{"formula": "Ca2Ni4Ge3Sb", "sg": "P-4m2", "xc": "r2SCAN", "5s-projected electron count per Sb site in the occupied bands": 1.6, "antimony 5s band centre (filled states only, Fermi level at zero) [eV]": -10.29, "5p-projected electron count per Sb site in the occupied bands": 3.7, "antimony 5p band centre (filled states only, Fermi level at zero) [eV]": -4.18}
{"formula": "Eu₂H₃I", "sg": "P3̄m1, trigonal", "xc": "r2SCAN", "5d-projected electron count per Eu site in the occupied bands": 1.4, "DOS-weighted average of E − E_VBM over occupied Eu 5d states [eV]": -4.98, "4f-projected electron count per Eu site in the occupied bands": 6.9, "DOS-weighted average of E − E_VBM over occupied Eu 4f states [eV]": -0.84, "1s-projected electron count per H site in the occupied bands": 1.1, "DOS-weighted average of E − E_VBM over occupied H 1s states [eV]": -4.82}
{"formula": "C6H15BrN2O4", "sg": "P21", "xc": "r²SCAN+rVV10", "2p-projected electron count per C site in the occupied bands": 2.6, "DOS-weighted average of E − E_VBM over occupied C 2p states [eV]": -4.64, "1s-projected electron count per H site in the occupied bands": 0.6, "DOS-weighted average of E − E_VBM over occupied H 1s states [eV]": -5.56, "2p-projected electron count per O site in the occupied bands": 4.7, "DOS-weighted average of E − E_VBM over occupied O 2p states [eV]": -2.85}
{"formula": "SrBiAs", "sg": "Cmcm", "xc": "r²SCAN+rVV10", "6s-projected electron count per Bi site in the occupied bands": 1.8, "bismuth 6s band centre (filled states only, Fermi level at zero) [eV]": -10.62, "6p-projected electron count per Bi site in the occupied bands": 3.6, "bismuth 6p band centre (filled states only, Fermi level at zero) [eV]": -2.20, "4s-projected electron count per As site in the occupied bands": 1.8, "arsenic 4s band centre (filled states only, Fermi level at zero) [eV]": -10.69}
{"formula": "Sc₅As₂Se₂", "sg": "Cmce, orthorhombic", "xc": "r2SCAN", "3d-projected electron count per Sc site in the occupied bands": 2.0, "scandium 3d band centre (filled states only, Fermi level at zero) [eV]": -2.42, "4s-projected electron count per As site in the occupied bands": 1.5, "arsenic 4s band centre (filled states only, Fermi level at zero) [eV]": -11.92, "4p-projected electron count per As site in the occupied bands": 4.0, "arsenic 4p band centre (filled states only, Fermi level at zero) [eV]": -3.92}
{"formula": "Zn₂ZrLa", "sg": "P4/mmm, tetragonal", "xc": "r2SCAN", "3d-projected electron count per Zn site in the occupied bands": 9.9, "zinc 3d band centre (filled states only, Fermi level at zero) [eV]": -7.22}
{"formula": "ScKCl₄", "sg": "Pbcn, orthorhombic", "xc": "r²SCAN+rVV10", "3p-projected electron count per K site in the occupied bands": 6.0, "DOS-weighted average of E − E_VBM over occupied K 3p states [eV]": -10.90, "3d-projected electron count per Sc site in the occupied bands": 1.5, "3p-projected electron count per Cl site in the occupied bands": 5.5, "DOS-weighted average of E − E_VBM over occupied Cl 3p states [eV]": -1.21}
{"formula": "La8RuIr2Pd", "sg": "P2/m", "xc": "r2SCAN", "5d-projected electron count per Ir site in the occupied bands": 8.0, "iridium 5d band centre (filled states only, Fermi level at zero) [eV]": -3.01, "4d-projected electron count per Pd site in the occupied bands": 9.2, "palladium 4d band centre (filled states only, Fermi level at zero) [eV]": -3.87}